- TiFe4Si3 [P4/mmm, no. 123]: HSE06 electronic permittivity 19.9, refractive index 4.47, birefringence 0.139, reflectance below the gap 0.402, electronic polarisability 17.6 Å³ per formula unit
- Ga2AsS4 [P4/nnc]: HSE06 electronic permittivity 6.82, refractive index 2.61, birefringence 0.229, reflectance below the gap 0.199, electronic polarisability 24.9 Å³ per formula unit
- CsH3P2O7·H2O [P-1, no. 2]: r2SCAN electronic permittivity 2.28, ionic permittivity 3.79, refractive index 1.51, birefringence 0.030, reflectance below the gap 0.041, electronic polarisability 14.1 Å³ per formula unit
- AgCu3O4 [P42/m]: HSE06 electronic permittivity 6.74, refractive index 2.60, birefringence 0.149, reflectance below the gap 0.197, electronic polarisability 14.1 Å³ per formula unit
- Ba6Mn5O15 [R32, no. 155]: r²SCAN+U and HSE06 electronic permittivity 4.44, ionic permittivity 12.3, refractive index 2.11, birefringence 0.278, reflectance below the gap 0.127, electronic polarisability 48.0 Å³ per formula unit
- Ca3Ga4O9 [Cmm2]: r2SCAN electronic permittivity 3.28, ionic permittivity 7.28, refractive index 1.81, birefringence 0.003, reflectance below the gap 0.083, electronic polarisability 22.0 Å³ per formula unit
- brannerite-type CdV2O6 [C2/m, no. 12]: r2SCAN electronic permittivity 5.37, ionic permittivity 13.9, refractive index 2.32, birefringence 0.329, reflectance below the gap 0.158, electronic polarisability 15.2 Å³ per formula unit
- CsTi(C2O4)2·5H2O [P21/m]: r²SCAN+U+rVV10 and HSE06 electronic permittivity 2.60, ionic permittivity 2.82, refractive index 1.61, birefringence 0.265, reflectance below the gap 0.055, electronic polarisability 23.3 Å³ per formula unit
- SrNi4O8 [R-3m, no. 166]: PBEsol+U electronic permittivity 6.52, ionic permittivity 3.95, refractive index 2.55, birefringence 1.094, reflectance below the gap 0.191, electronic polarisability 25.6 Å³ per formula unit
- cubic Li3Bi [Fm-3m]: HSE06 electronic permittivity 11.0, refractive index 3.32, birefringence 0.000, reflectance below the gap 0.288, electronic polarisability 13.8 Å³ per formula unit
- Mg6GeO8 [Fm-3m]: HSE06 electronic permittivity 2.95, refractive index 1.72, birefringence 0.000, reflectance below the gap 0.070, electronic polarisability 13.9 Å³ per formula unit
- Sn2O3 [C2/m, no. 12]: r²SCAN and r²SCAN+rVV10 electronic permittivity 5.31, ionic permittivity 5.18, refractive index 2.30, birefringence 0.590, reflectance below the gap 0.156, electronic polarisability 11.0 Å³ per formula unit
- MgCrO4 [Cmcm, no. 63]: r2SCAN electronic permittivity 3.49, ionic permittivity 3.90, refractive index 1.87, birefringence 0.107, reflectance below the gap 0.092, electronic polarisability 7.83 Å³ per formula unit
- Ba2CaSe3 [P-3m1, no. 164]: r²SCAN and r²SCAN+rVV10 electronic permittivity 4.98, ionic permittivity 6.85, refractive index 2.23, birefringence 0.015, reflectance below the gap 0.145, electronic polarisability 26.5 Å³ per formula unit
- CaCu3Fe2Sb2O12 [Pn-3, no. 201]: HSE06 electronic permittivity 4.82, refractive index 2.20, birefringence 0.000, reflectance below the gap 0.140, electronic polarisability 28.3 Å³ per formula unit
- PtSc6O12 [R-3]: HSE06 electronic permittivity 8.01, refractive index 2.83, birefringence 0.137, reflectance below the gap 0.228, electronic polarisability 36.0 Å³ per formula unit